Computed values

crystal  system  functional  remark  result
Si(100)-(2×1), with one Br on each dimer atom  etch step (*Si)2(*SiBr)SiBr + HBr(g) → (*Si)(*SiBr)SiBr2 + *SiH (HBr breaking the Si-Si back bond), 1.18 nm² cell  HSE06-D3(BJ)//r²SCAN+rVV10  r2SCAN+rVV10 missed its lab check on barriers; a higher saddle may lie on the way; other bonds change too; the product probably lies well above its usual form  Eb,rev 1.01 eV
near-interface N-Ga3 dangling bond for Si3N4 on GaN(1-100)  1.0 Å into the GaN from interface 2, total charge 0, reaction: N• + H2 → N-H + H  LC-ωPBE  one path at one site in one model; a doubtful saddle; no saddle lies above both ends; more than one step, with one saddle converged; not checked against measurements  ETS − EFS 1.24 eV
H-covered Si0.5Ge0.5(100) surface (2×1, 1 H on each dimer atom)  etch step (*Ge)Si(OH)3 + H2O(g) → *GeH + Si(OH)4(g) (H2O breaking the last Si-Ge back bond; once the site has reacted with 2 H2O), surface Si with pre-reaction bonds to O of 1.63, 1.64 and 1.64 Å and to Ge of 2.39 Å, of which the 2.39 Å one breaks, lateral cell area 1.22 nm²  r²SCAN+rVV10  this method missed its lab check on barriers; may include the relief of strain in an etched pit; one random arrangement of the alloy  activation energy of the reverse reaction starting from the adsorbed products 1.96 eV
(0001) surface of AlN with 3/4 of the first-layer aluminum atoms bonded to NH2 and 1/4 to NH3  etch step *Al + *NH2 + HI(g) → *Al-I + NH3(g) (HI turning NH2 into NH3), A_cell = 1.00 nm²  RPBE//r²SCAN+rVV10  not checked against measurements; a higher saddle may lie on the way; the polar slab has an unscreened field; the saddle covers only a later part of the step; the saddle covers only part of the step; the saddle may be that of another motion  activation energy of the reverse reaction starting from the adsorbed products -0.17 eV
twofold-coordinated N with a dangling bond (bonded to two Si) near the Si3N4/Si(001) interface  1.6 Å into the amorphous Si3N4 from interface 2, total charge +1, reaction: N-H → bare N + H in a nearby bond  hybrid DFT (HSE06)  one path at one site in one model; the atom ends bonded to another, not bare; a carrier stays in the bands, so the reacting atoms have another charge; not checked against measurements  ETS − EFS 1.16 eV; reaction energy, ΔE 2.10 eV
α-cristobalite SiO2(101) with 4.9 single silanols per nm²  etch step (*CH2)SiF2(CH3) + HF(g) + NH3(g) → *CH3 + NH3(g) + SiF3(CH3)(g) (HF breaking the last Si-C back bond, with NH3 as the proton's relay), 1.63 nm² cell  HSE06-D3(BJ)//r²SCAN+rVV10 with a CCSD(T) cluster correction  r2SCAN+rVV10 missed its lab check on barriers; a higher saddle may lie on the way; the saddle covers only a later part of the step; the saddle covers only part of the step  activation energy of the reverse reaction starting from the adsorbed products 2.43 eV
SiO2 on (001)-oriented Si (structure model 3)  Si dangling bond (backed by three Si, a model of the Pb1 centre) near the interface, 1.0 Å into the Si from interface 1, total charge +1, reaction: Si-H → bare Si + H in a nearby bond  DFT (r2SCAN)  one path at one site in one model; the same calculation in HSE06 missed its lab check  ETS − EFS 0.50 eV
an N dangling bond (backed by two Ga and one Al) near the interface of Si3N4 on the polar faces of Al0.25Ga0.75N  1.0 Å into the Al0.25Ga0.75N from interface 2, the N face, (000-1), of Al0.25Ga0.75N against Si3N4, total charge 0, reaction: N• + H2 → N-H + H  LC-ωPBE  one path at one site in one model; the dangling bond's spin starts on another atom; the bonds that change differ from those named; the released atom ends up bonded, not free; an end point may not be fully relaxed; more than one step, with one saddle converged; the path dips below its end; not checked against measurements  ETS − EFS 0.66 eV
(0001) face of 4H-SiC with one hydrogen atom bonded to every surface silicon atom  etch step (*C)SiH3 + H(g) → *C• + SiH4(g) (H• breaking the last Si-C back bond, from the Si side; once the site has reacted with 2 H2), A_cell = 0.98 nm²  HSE06-D3(BJ)//r²SCAN+rVV10  this method missed its lab check on barriers; a lower path may exist; may include the relief of strain in an etched pit; on the hexagonally stacked one of this polytype's two terraces; other bonds change too; semilocal DFT tends to lower or remove radicals' barriers  back-reaction barrier from an intermediate 2.22 eV
hydroxylated α-Al2O3 substrate, (0001) face, bridging OH site density 15.3 nm⁻²  reaction O-H* + HfCl4 → O-HfCl3* + HCl (first ligand exchange), in-plane supercell area 1.37 nm²  HSE06-D3(BJ)//r²SCAN+rVV10  r2SCAN+rVV10 missed its lab check on barriers; other bonds change too  reverse reaction barrier relative to the adsorbed product state 0.95 eV
hydrogen-passivated (2×1) reconstruction of the germanium (001) surface, outside the reaction site  reaction BH3(g) → BH2* + H* (dissociative adsorption) at the two atoms of one dimer (bare Ge and bare Ge), in-plane supercell area 2.56 nm²  RPBE//r²SCAN+rVV10  r2SCAN+rVV10 missed its lab check on barriers; other bonds change too  energy barrier of the reverse step 0.30 eV
Rh(111) with 1.0×10¹⁴ Br/cm² on its terrace  etch step *RhBr2 + *Br → RhBr3(g) (the Rh is an adatom, and takes Br from the terrace), 0.99 nm² slab cell  rev-vdW-DF2//r²SCAN+rVV10  not checked against measurements; a higher saddle may lie on the way; its electronic state is in doubt; r2SCAN+rVV10's magnetism here may be an artefact; the product is barely a minimum  activation energy of the reverse reaction, measured from the adsorbed products 0.02 eV